Simulation summary

HSE gives CaH<sub>4</sub>O<sub>2</sub>BrCl in Cm a computed min. direct gap of 6.176 eV. GGA-PBEsol predicts that SrHgC2O6 in R-3 has a reciprocal of the direction-averaged inverse hole effective mass of 1.918 m₀, a shear modulus (VRH average) of 14.56 GPa, a Young's modulus E in the Hill approximation of 41.09 GPa, an elastic tensor component C<sub>11</sub> of 115.8 GPa and an elastic tensor component C<sub>12</sub> of 92.00 GPa. GGA-PBEsol gives Hf<sub>2</sub>SnGeO<sub>8</sub> in Cmm2 a lowest optical-branch frequency at the BZ center (negative for an imaginary mode) of 83.21 1/cm. r2SCAN+SOC predicts that Pb4HgSSe4 in R3m has a ΔE<sub>f</sub> of -0.36 eV atom⁻¹. rMS-RPBEl predicts that Zn3Al in P63/mmc has a computed band-gap energy of 0.00 eV. HSE gives Sr<sub>3</sub>SiO<sub>5</sub> in P-43m (at the lattice parameters of Ba<sub>3</sub>SiO<sub>5</sub>) a mean nearest-neighbour distance of 2.127 Å and an average of the 6 shortest interatomic distances from the Sr site of 2.710 Å. HSE12s gives LuAlCO in P6<sub>3</sub>mc a computed min. direct gap of 3.406 eV. GGA-PBEsol predicts that Mg<sub>3</sub>Ir<sub>2</sub>PdIn<sub>3</sub> in P-62m has an elastic tensor component C<sub>33</sub> of 150.2 GPa, an elastic tensor component C<sub>44</sub> of 42.00 GPa, a ν (Hill average) of 0.329, a longitudinal wave velocity of the polycrystalline aggregate of 4.255 km/s, a transverse acoustic velocity v<sub>T</sub> in polycrystalline form of 2.148 km/s and a θ<sub>D</sub> from elastic constants of 276.6 K. PET-MAD-S 1.6+D3(BJ) (machine-learned potential) predicts that Bi3SbSe6 in Pm has a cell volume per atom of 28.4 Å³/atom. GGA-PBEsol predicts that NaGeH3 in R3m (remark: without LO-TO splitting) has a highest optical phonon frequency at Γ of 1658 1/cm. GGA-PBEsol gives TaNbPd<sub>2</sub> in P4/mmm an elastic tensor component C<sub>33</sub> of 357.6 GPa, an elastic tensor component C<sub>44</sub> of 127.2 GPa and a ν (Hill average) of 0.333. PET-OMAD-S (machine-learned potential) predicts that NbSi<sub>4</sub>C<sub>5</sub> in Imm2 has a shear modulus (VRH average) of 106.7 GPa, a Young's modulus E in the Hill approximation of 272.2 GPa, a ν (Hill average) of 0.276, a longitudinal wave velocity of the polycrystalline aggregate of 9.307 km/s, a transverse acoustic velocity v<sub>T</sub> in polycrystalline form of 5.181 km/s and a θ<sub>D</sub> from elastic constants of 770.5 K.